Calculated properties

## reaction NbFCl$_4$(g) + e⁻ → NbCl$_4$(g) + F⁻(g)
PBE0-D3(BJ)//ωB97X-D3(BJ) results
remark: not checked against measurements
thermochemical threshold energy at 0 K: 1.19 eV